Simulation summary

Formula	Case	Functional	Remark	Result
an N dangling bond (backed by two Si and one Ga) near the interface of Si3N4 on the polar faces of Al0.25Ga0.75N	1.4 Å into the amorphous Si3N4 from interface 1, the metal face, (0001), of Al0.25Ga0.75N against Si3N4, total charge 0, reaction: N• + H2 → N-H + H	r2SCAN + harmonic transition-state theory	one path at one site in one model; only H's modes are counted, with one too many at the saddle; no tunnelling; not checked against measurements	KIE (k<sub>H</sub>/k<sub>D</sub>) of the forward reaction at 125 °C 1.4; KIE (k<sub>H</sub>/k<sub>D</sub>) of the forward reaction at 400 °C 1.3; reverse H/D kinetic isotope effect at 125 °C 1.0; reverse H/D kinetic isotope effect at 400 °C 1.0
Si dangling bond (backed by two Si and one O) near the interface of SiO2 on Si(001) (model 3)	0.7 Å into the Si from interface 2, total charge 0, reaction: Si-H → bare Si + H in a nearby bond	r2SCAN + harmonic transition-state theory	one path at one site in one model; only H's modes are counted; no tunnelling; the same calculation in HSE06 missed its lab check	KIE (k<sub>H</sub>/k<sub>D</sub>) of the forward reaction at 125 °C 2.0; KIE (k<sub>H</sub>/k<sub>D</sub>) of the forward reaction at 400 °C 1.7; reverse H/D kinetic isotope effect at 125 °C 1.6; reverse H/D kinetic isotope effect at 400 °C 1.5
near-interfacial In DB backed by one O and two As in the HfO<sub>2</sub>/InAs(001) heterostructure (In-terminated substrate)	0.3 Å into the InAs from interface 1, the upper cation-terminated (001) face of InAs against HfO2, total charge 0, reaction: In• + HF → In-F + H	r2SCAN + harmonic transition-state theory	one path at one site in one model; the released atom ends up bonded, not free; only H's modes are counted; no tunnelling; not checked against measurements	KIE (k<sub>H</sub>/k<sub>D</sub>) of the forward reaction at 125 °C 3.7; KIE (k<sub>H</sub>/k<sub>D</sub>) of the forward reaction at 400 °C 2.3; reverse H/D kinetic isotope effect at 125 °C 2.2; reverse H/D kinetic isotope effect at 400 °C 1.7
vacant O site near the boundary between non-crystalline HfO<sub>2</sub> and non-crystalline InGa<sub>3</sub>Zn<sub>2</sub>O<sub>8</sub>	2.0 Å into the amorphous HfO2 from interface 1, total charge +1, reaction: H in the O vacancy → the vacancy + H on a nearby anion	r2SCAN + harmonic transition-state theory	one path at one site in one model; may include a change elsewhere in the stack; only H's modes are counted; no tunnelling; not checked against measurements	KIE (k<sub>H</sub>/k<sub>D</sub>) of the forward reaction at 125 °C 1.8; KIE (k<sub>H</sub>/k<sub>D</sub>) of the forward reaction at 400 °C 1.6
vacant O site near the boundary between non-crystalline HfO<sub>2</sub> and non-crystalline InGaZn<sub>4</sub>O<sub>7</sub>	0.1 Å into the amorphous InGaZn4O7 from interface 2, total charge +2, reaction: H in the O vacancy + H on a nearby anion → the vacancy + H2	r2SCAN + harmonic transition-state theory	one path at one site in one model; only H's modes are counted, with one too many at the saddle; no tunnelling; not checked against measurements	KIE (k<sub>H</sub>/k<sub>D</sub>) of the forward reaction at 125 °C 1.6; KIE (k<sub>H</sub>/k<sub>D</sub>) of the forward reaction at 400 °C 1.3
carbon dangling bond with three silicon back bonds near the interface between SiO<sub>2</sub> and the polar surfaces of 4H-SiC	0.8 Å into the 4H-SiC from interface 2, the C face, (000-1), of 4H-SiC against SiO2, total charge +1, reaction: among the atoms of C-H + H in a bond of the channel, a step that breaks C-H and Si-H and forms C-H and C-Si	r2SCAN + harmonic transition-state theory	one path at one site in one model; a more direct path may be much lower; the reactants have a lower arrangement; only H's modes are counted; no tunnelling; the same calculation in HSE06 missed its lab check	KIE (k<sub>H</sub>/k<sub>D</sub>) of the forward reaction at 125 °C 3.1; KIE (k<sub>H</sub>/k<sub>D</sub>) of the forward reaction at 400 °C 2.1
O vacancy near the a-Al<sub>2</sub>O<sub>3</sub>/c-In<sub>2</sub>O<sub>3</sub>(001) (bixbyite) interface	5.2 Å into the amorphous Al2O3 from interface 1, total charge +1, reaction: H in the O vacancy → the vacancy + H on a nearby anion	r2SCAN + harmonic transition-state theory	one path at one site in one model; may include a change elsewhere in the stack; only H's modes are counted; no tunnelling; not checked against measurements	KIE (k<sub>H</sub>/k<sub>D</sub>) of the forward reaction at 125 °C 2.3; KIE (k<sub>H</sub>/k<sub>D</sub>) of the forward reaction at 400 °C 1.8
near-interface Si dangling bond (back bonds: 2 Si, 1 O) in a HfO<sub>2</sub>/SiO<sub>2</sub>/Si(001) stack	0.5 Å into the Si from interface 4, the lower (001) face of Si against SiO2, total charge +1, reaction: Si-H + H in a bond of the channel → bare Si + H2	r2SCAN + harmonic transition-state theory	one path at one site in one model; only H's modes are counted; no tunnelling; the same calculation in HSE06 missed its lab check	KIE (k<sub>H</sub>/k<sub>D</sub>) of the forward reaction at 125 °C 2.1; KIE (k<sub>H</sub>/k<sub>D</sub>) of the forward reaction at 400 °C 1.7; reverse H/D kinetic isotope effect at 125 °C 2.5; reverse H/D kinetic isotope effect at 400 °C 2.2
an O vacancy near the interface of amorphous HfO2 on amorphous In2O3	2.0 Å into the amorphous HfO2 from interface 1, total charge +2, reaction: H in the O vacancy + H on a nearby anion → the vacancy + H2	r2SCAN + harmonic transition-state theory	one path at one site in one model; the H2 is bound to the site; only H's modes are counted, with one too many at the saddle; no tunnelling; not checked against measurements	KIE (k<sub>H</sub>/k<sub>D</sub>) of the forward reaction at 125 °C 1.9; KIE (k<sub>H</sub>/k<sub>D</sub>) of the forward reaction at 400 °C 1.4
an O vacancy near the interface of HfO2/SiO2 on Si0.75Ge0.25(001) strained to Si	0.3 Å into the Si0.75Ge0.25 from interface 1, the upper (001) face of Si0.75Ge0.25 against SiO2, total charge +1, reaction: Si-H-Si → Si-Si + H on a nearby anion	r2SCAN + harmonic transition-state theory	one path at one site in one model; only H's modes are counted; no tunnelling; not checked against measurements	KIE (k<sub>H</sub>/k<sub>D</sub>) of the forward reaction at 125 °C 1.5; KIE (k<sub>H</sub>/k<sub>D</sub>) of the forward reaction at 400 °C 1.4